First-principles data

1. the gas-phase abstraction Ti(N(CH3)2)2Cl2 + Cl → Ti(CH3NCH2)(N(CH3)2)Cl2 + HCl: ωB97X-D3(BJ) molar reaction entropy ΔrS at T = 298 K and p = 1 bar 30.5 J/(mol K), zero-point energy correction to the reaction enthalpy -13.3 kJ mol⁻¹
2. Ru (ruthenium metal) (P6₃/mmc, #194), ordered alloy formed by replacing 1 out of every 16 Ru atoms with Cu, neutral Ru₁₅Cu supercell, space group P6̄m2, uniaxial tension along [0001], all other stress components relaxed: r2SCAN (remark: run without spin, though a magnetic state lies lower at the highest stress) tensile Cauchy stress σ at a strain of 1% 5.13 GPa, tensile Cauchy stress σ at a strain of 2.5% 12.3 GPa, tensile Cauchy stress σ at a strain of 5% 22.5 GPa, tensile Cauchy stress σ at a strain of 7.5% 30.2 GPa, tensile Cauchy stress σ at a strain of 8.8% 32.3 GPa, tensile Cauchy stress σ at a strain of 10% 32.8 GPa